r²SCAN+rVV10, with independent particles run on LiSbTe2 (R-3m), gap: own, wavelength: 193, period: 100, width: 30, height: 150 finished: film's refractive index n at 193 nm = 1.20, film's extinction coefficient k at 193 nm = 1.11
r²SCAN+rVV10 with the gap of HSE06, with independent particles run on K3TiSe3 (P21/c), gap: HSE06, wavelength: 193, period: 100, width: 30, height: 150 finished: film's refractive index n at 193 nm = 2.02, film's extinction coefficient k at 193 nm = 0.97
PBEsol, with independent particles run on Y3NiGe2 (Pnma), gap: HSE06, wavelength: 193, period: 100, width: 30, height: 150 finished: film's refractive index n at 193 nm = 1.45, film's extinction coefficient k at 193 nm = 2.27
r²SCAN+rVV10, with independent particles run on GaSnSb (gallium tin antimonide) (I4mm), gap: HSE06, wavelength: 193, period: 100, width: 30, height: 300 finished: film's refractive index n at 193 nm = 0.43, film's extinction coefficient k at 193 nm = 2.24
r²SCAN, with independent particles run on CoRuF6 (R-3), gap: own, wavelength: 193, period: 100, width: 30, height: 150 finished: film's refractive index n at 193 nm = 1.86, film's extinction coefficient k at 193 nm = 0.37
r²SCAN with the gap of VASP's r²SCAN+rVV10, with independent particles run on luzonite-type In0.75Ga0.25As (P-43m), gap: own, wavelength: 193, period: 100, width: 30, height: 150 finished: film's refractive index n at 193 nm = 1.24, film's extinction coefficient k at 193 nm = 2.50
r²SCAN, with independent particles run on Mn5ZnGa4 intermetallic (P-1), gap: HSE06, wavelength: 193, period: 100, width: 30, height: 150 finished: film's refractive index n at 193 nm = 1.62, film's extinction coefficient k at 193 nm = 2.52
r²SCAN with the gap of VASP's r²SCAN, with independent particles run on double perovskite WCoBa2O6, gap: own, wavelength: 193, period: 100, width: 30, height: 150 finished: film's refractive index n at 193 nm = 1.70, film's extinction coefficient k at 193 nm = 0.43
r²SCAN, with independent particles run on Bi2Te (bismuth telluride) (P-3m1), gap: HSE06, wavelength: 193, period: 100, width: 30, height: 150 finished: film's refractive index n at 193 nm = 1.28, film's extinction coefficient k at 193 nm = 1.15
r²SCAN with the gap of HSE06, with independent particles run on GaAg2BSe4 (I-4), gap: HSE06, wavelength: 193, period: 100, width: 30, height: 300 finished: film's refractive index n at 193 nm = 2.34, film's extinction coefficient k at 193 nm = 1.78
r²SCAN+rVV10, with independent particles run on Pr4SnBi2 (I-42d), gap: HSE06, wavelength: 193, period: 100, width: 30, height: 150 finished: film's refractive index n at 193 nm = 1.07, film's extinction coefficient k at 193 nm = 2.31
r²SCAN, with independent particles run on Fe2VSi (iron vanadium silicide) (Fm-3m), gap: HSE06, wavelength: 193, period: 100, width: 30, height: 150 finished: film's refractive index n at 193 nm = 1.80, film's extinction coefficient k at 193 nm = 2.04
r²SCAN+rVV10, with independent particles run on La3ZnO (lanthanum zinc oxide) (Imma) finished: film's refractive index n at 193 nm = 1.09
r²SCAN, with independent particles run on VNiSi (vanadium nickel silicide) (Pnma), gap: HSE06, wavelength: 193, period: 100, width: 30, height: 150 finished: film's refractive index n at 193 nm = 1.89, film's extinction coefficient k at 193 nm = 1.92
r²SCAN, with independent particles run on pilsenite (Bi4Te3), gap: HSE06, wavelength: 193, period: 100, width: 30, height: 150 finished: film's refractive index n at 193 nm = 1.36, film's extinction coefficient k at 193 nm = 1.09
r²SCAN, with independent particles run on Li2Ti3NbN6 (lithium titanium niobium nitride) (C2/m), gap: HSE06, wavelength: 193, period: 100, width: 30, height: 150 finished: film's refractive index n at 193 nm = 2.33, film's extinction coefficient k at 193 nm = 2.05
r²SCAN+rVV10, with independent particles run on Y5Se7 (C2/m), gap: HSE06, wavelength: 193, period: 100, width: 30, height: 150 finished: film's refractive index n at 193 nm = 2.00, film's extinction coefficient k at 193 nm = 1.91
r²SCAN, with independent particles run on CuAsO4 (C2/c), gap: own, wavelength: 193, period: 100, width: 30, height: 150 finished: film's refractive index n at 193 nm = 1.78, film's extinction coefficient k at 193 nm = 0.58
r²SCAN+rVV10, with independent particles run on Nd3AsSe2 (Immm), gap: HSE06, wavelength: 193, period: 100, width: 30, height: 150 finished: film's refractive index n at 193 nm = 2.08, film's extinction coefficient k at 193 nm = 2.02
r²SCAN with the gap of G₀W₀@r²SCAN, with independent particles run on Ruddlesden-Popper Ti2Ca3O7, gap: G0W0, wavelength: 193, period: 100, width: 30, height: 150 finished: film's refractive index n at 193 nm = 2.41, film's extinction coefficient k at 193 nm = 1.32
r²SCAN, with independent particles run on TaW intermetallic (Fd-3m), gap: HSE06, wavelength: 193, period: 100, width: 30, height: 150 finished: film's refractive index n at 193 nm = 1.63, film's extinction coefficient k at 193 nm = 3.56
r²SCAN+rVV10, with independent particles run on USe2Br2 (P-1), gap: own, wavelength: 193, period: 100, width: 30, height: 150 finished: film's refractive index n at 193 nm = 2.00, film's extinction coefficient k at 193 nm = 1.36
r²SCAN+rVV10 with the gap of G₀W₀@r²SCAN, with independent particles run on La3O3Se (R-3), gap: G0W0, wavelength: 193, period: 100, width: 30, height: 150 finished: film's refractive index n at 193 nm = 2.43, film's extinction coefficient k at 193 nm = 1.15
r²SCAN, with independent particles run on Ti4ZnO2 (Cmcm), gap: HSE06, wavelength: 193, period: 100, width: 30, height: 150 finished: film's refractive index n at 193 nm = 1.11, film's extinction coefficient k at 193 nm = 1.48
PBEsol, with independent particles run on LaAuCd intermetallic (P-62m), gap: HSE06, wavelength: 193, period: 100, width: 30, height: 150 finished: film's refractive index n at 193 nm = 1.28, film's extinction coefficient k at 193 nm = 1.84
r²SCAN, with independent particles run on Tb4IrAg intermetallic (F-43m), gap: HSE06, wavelength: 193, period: 100, width: 30, height: 150 finished: film's refractive index n at 193 nm = 1.27, film's extinction coefficient k at 193 nm = 1.69
PBEsol, with independent particles run on Ni6Si2B (P-62m), gap: HSE06, wavelength: 193, period: 100, width: 30, height: 150 finished: film's refractive index n at 193 nm = 2.07, film's extinction coefficient k at 193 nm = 2.27
r²SCAN, with independent particles run on Sb4Te3 (R-3m), gap: HSE06, wavelength: 193, period: 100, width: 30, height: 150 finished: film's refractive index n at 193 nm = 1.26, film's extinction coefficient k at 193 nm = 1.37
PBEsol, with independent particles run on Ca3Rh4Ga4 intermetallic (I-43m), gap: HSE06, wavelength: 193, period: 100, width: 30, height: 150 finished: film's refractive index n at 193 nm = 1.31, film's extinction coefficient k at 193 nm = 1.57
r²SCAN with the gap of G₀W₀@r²SCAN, with independent particles run on SrGa2B2O7 (Cmcm), gap: G0W0, wavelength: 193, period: 100, width: 30, height: 150 finished: film's refractive index n at 193 nm = 1.82, film's extinction coefficient k at 193 nm = 0.00
r²SCAN with the gap of G₀W₀@r²SCAN, with independent particles run on AlGeSe (R-3m), gap: G0W0, wavelength: 193, period: 100, width: 30, height: 150 finished: film's refractive index n at 193 nm = 2.10, film's extinction coefficient k at 193 nm = 2.70
r²SCAN, with independent particles run on MnIn6Bi2 intermetallic (Amm2), gap: HSE06, wavelength: 193, period: 100, width: 30, height: 150 finished: film's refractive index n at 193 nm = 0.43, film's extinction coefficient k at 193 nm = 1.93